## PdNiCuGa [I-4m2, tetragonal]
r²SCAN results
density of states within about 0.4 eV of the Fermi level: 0.325 states/eV per atom